[DFT-r2SCAN] Sc2TiFeRh4B2 [P4/mbm]: average volume per atom = 12.9 Å^3/atom
[r2SCAN+rVV10] Sr2TeI2 [P-3m1, #164]: ρ = 4.41 g/cc, E_hull (compound itself excluded from the hull) = 9 meV per atom, cohesion energy = 3.83 eV atom⁻¹
[r2SCAN+U] FeCrO3 [C2/m, #12]: enthalpy of formation = -2.00 eV atom⁻¹
[DFT-HSE06] ordered Sr0.5Ca0.5S [R-3m, #166]: calculated minimum direct energy gap = 4.09 eV
[DFT-r2SCAN] ordered Rb0.5Li0.5Si [Fd-3m, #227]: enthalpy of formation = -0.13 eV atom⁻¹
[DFT-r2SCAN] BaTl2 [P63/mmc]: modulus of elasticity in shear = 20 GPa, tensile modulus = 50 GPa
[DFT-r2SCAN] Nb6Mn16Si7 [Fm-3m]: calculated energy gap = 0.00 eV
[DFT-r2SCAN] Sc2Pt2Pb [P4/mbm, #127]: magnetic moment = 0.00 μB per atom
[DFT-HSE06] BaCaB4O8 [C2]: calculated minimum direct energy gap = 6.65 eV
[PBE+U] NaMnAsPO7 [P1, #1]: average volume per atom = 12.2 Å^3/atom
[r2SCAN+rVV10] NIO3 [Pnma, #62]: average volume per atom = 17.2 Å^3/atom
[DFT-r2SCAN] K3VAs2 [Ibam, #72]: average volume per atom = 31.3 Å^3/atom